DFT results

Calculations on an O atom (bonded to 2 Ga and 1 Zn at 1.85 to 1.93 Å) in low-density a-InGaZnO4 (ρ = 5.53 g/cm³) (defect-free, quenched sample 2) with LAK on r2SCAN geometries (remark: such values missed their lab check; a learned potential made the glass) yield a ¹⁷O quadrupole coupling C_Q (eQV_zz/h) of 4.75 MHz.
With r2SCAN ΔSCF on r2SCAN+rVV10 geometries, we obtain for an N atom (bonded to 2 C, and to Si of the surface) of intact adsorbed pyridine on low-cristobalite SiO2(101) with surface fluorine at an areal density of 4.9 nm⁻² (coverage 0.61 per nm²) (remark: not checked against measurements) a core-level N 1s binding-energy shift (relative to N bonded to 2 C in gaseous pyridine) of 1.75 eV, an initial-state part of the N 1s shift (relative to N bonded to 2 C in gaseous pyridine) of 2.68 eV and a final-state (screening) part of the N 1s shift (relative to N bonded to 2 C in gaseous pyridine) of -0.93 eV.
With optB88-vdW//rev-vdW-DF2, we obtain for the surface reaction iPr-amd(ads) + H2O(ads) → HiPr-amd(ads) + OH(ads) on Cu(111) (HiPr-amd: N,N'-diisopropylacetamidine, iPr-amd: N,N'-diisopropylacetamidinate) (remark: the same calculation in rev-vdW-DF2 missed its lab check) an E_TS − E_IS, with the reactants adsorbed separately as the initial state of 0.15 eV.
With HSE06 on r2SCAN geometries, we obtain for Ge (Fd-3m) doped with 0.781 at.% substitutional Te (3.4×10²⁰ cm⁻³) (periodic array of neutral dopants, at the undoped r2SCAN lattice, no spin-orbit coupling, conduction band edge taken at L) (remark: not checked against measurements; the band edge that is followed isn't the host's outermost in this method) a calculated forbidden energy gap of the dopant-free host of 0.736 eV.
With r2SCAN meta-GGA, we obtain for an O atom (bonded to 2 Ga and 1 Zn at 1.85 to 1.95 Å) in a-InGaZnO (In:Ga:Zn = 1:1:2) (defect-free, quenched sample 3) (remark: such values missed their lab check; a learned potential made the glass) a ¹⁷O quadrupole coupling C_Q (eQV_zz/h) of 3.52 MHz and an asymmetry parameter of the nuclear quadrupole interaction of 0.78.
Calculations on the Ti(HI)(NH)I3 adsorbate on the N/Ti-terminated TiN(100) facet with rev-vdW-DF2 yield a sum of net atomic Bader charges over the adsorbate of -0.92 e, a work function change upon adsorption at one adsorbate per 1.07 nm² of 0.90 eV and an ω_max of the adsorbate (harmonic) of 3404 cm^-1.
Calculations on the reaction cyclo[C(CHC)CH(O)CHCCCH]* → cyclo[C(CH)CH(O)CHCCCH]* + C* on Ru(10-11) with RPBE//rev-vdW-DF2 yield an activation energy (E_a) relative to the adsorbed reactant state of 1.23 eV.
With r2SCAN+rVV10//rev-vdW-DF2, we obtain for the reaction CCCHO* → HCO* + C2* on Mo(110) (remark: not checked against measurements) a reaction energy relative to isolated adsorbed species, without coadsorbate interactions of -0.54 eV.
With PBEsol + Boltzmann transport with a constant mean free path, we obtain for β-WB (r2SCAN structure, axes c < a < b) (remark: the same calculation in r2SCAN missed its lab check) a low-field Hall coefficient R_0 for H ∥ a at T = 295 K of -0.706 ×10⁻¹⁰ m³/C, an ordinary low-field Hall coefficient R_H for B ∥ b at 295 K (negative for electrons) of -0.800 ×10⁻¹⁰ m³/C, a low-field ordinary Hall coeff. (295 K, B ∥ c, n-type negative) of -1.40 ×10⁻¹⁰ m³/C and a direction-averaged ordinary low-field Hall coefficient R_H at 295 K (negative for electrons) of -0.967 ×10⁻¹⁰ m³/C.
With rev-vdW-DF2, we obtain for CCHCHCO on O/Rh(111) at an O precoverage of 6.0 atoms/nm² (1.01 nm² cell) (remark: this method missed its lab check on clean surfaces; the layer rearranges into a higher form than its reference, and a lower one may exist) an E_f [CH4(g)/H2O(g)/H2(g) reference] of 5.13 eV and a coverage-induced change in adsorption energy from the clean surface (positive if weaker) of 0.94 eV.
Calculations on the P(O) defect in β-Ga2O3 (C2/m, #12) (charge 0, spin 1/2, on the O site with 3 Ga at a mean 1.91 Å, about Cs symmetry, nucleus: O with 3 Ga at 1.85 to 1.95 Å, 2.83 Å from the atom with the most spin, mean of 2 alike) with HSE06 hybrid DFT (remark: this charge is never the stable one) yield a ¹⁷O A_iso of -34.8 MHz, an electron–nuclear dipolar coupling constant T for ¹⁷O (A∥ = A_iso + 2T) of -8.68 MHz, a nuclear quadrupole coupling constant of ¹⁷O of 5.29 MHz, a nuclear quadrupole coupling asymmetry η of 0.43, a Voronoi atomic spin population ρ of 0.057 electrons and an atomic s spin population ρ_s (PAW sphere) of 0.004 electrons.
Calculations on the Ge-O hydrolysis step in acidic wet etching of GeO2 (modeled by the GeCl2(OH)-OGeH3 cluster) with aqueous H3O⁺ (3 further explicit waters, etchant at 1 mol/L, associative path) with ωB97M-V/SMD//B3LYP-D4 (remark: this method missed its lab check) yield a ΔE‡_elec(gas) contribution to ΔG‡ (25 °C) of -20.0 kJ mol⁻¹, a ΔΔG‡_solv (continuum model, 25 °C) of 1.6 kJ mol⁻¹, a zero-point vibrational energy (ZPVE) contribution to the Gibbs energy of activation at 25 °C of 14.8 kJ mol⁻¹, a thermal contribution to the activation enthalpy (excluding zero-point energy) at 25 °C of -6.0 kJ mol⁻¹ and a −TΔ‡S (25 °C) of 67.5 kJ mol⁻¹.
With ωB97M-V//ωB97X-D3(BJ), we obtain for the vapor-phase conversion of WCl6 and AlH3 into WHCl5 and AlH2Cl by exchange of ligands (remark: not checked against measurements) a H(products) − H(reactants) at 298 K of -96.0 kJ mol⁻¹, a ΔG_rxn (100 °C, 1 bar) of -113.5 kJ mol⁻¹, a ΔG_rxn (200 °C, 1 bar) of -118.3 kJ mol⁻¹, a ΔG_rxn (300 °C, 1 bar) of -123.0 kJ mol⁻¹ and a ΔG_rxn (400 °C, 1 bar) of -127.7 kJ mol⁻¹.
With r2SCAN meta-GGA, we obtain for oxygen vacancy (V_O) in amorphous indium gallium zinc oxide with In:Ga:Zn = 1:1:4 (mean over O sites bonded to 1 In + 3 Zn) (remark: a learned potential made the glass; not checked against measurements) an energy relative to the mean O site, charge state +2 of -0.13 eV.
With PBE0-D3(BJ) on r2SCAN+rVV10 geometries, we obtain for the reaction Si-O + NH3 → Si-NH2 + H-O of one molecule with one Si-O bond in carbon-bridged OSG (SiCOH) with bridging CH2:O = 1:3 (model Si32C16O48H32) (mean over 3 typical bonds) (remark: barely checked against measurements; the glass is a bond-switching model; probably about 0.2 eV too low, to judge by coupled cluster on molecules) an energy of the activated complex relative to the free gas and the bare glass of 2.03 eV and an activation energy relative to the molecule's lowest-energy state next to the bond of 2.20 eV.
Calculations on interstitial C near SiO2 on the (0001) and (000-1) faces of 4H-SiC (4.5 Å into the amorphous SiO2 from interface 2, the C face, (000-1), of 4H-SiC against SiO2, bonded to 1 O + 1 Si at charge +2, bonded to 1 O + 2 Si at charge -2) with HSE06 hybrid DFT (remark: one site in one model; this method missed its lab check) yield a Fermi contact coupling of 17O at the atom carrying the most spin, charge state +1 of -29.9 MHz.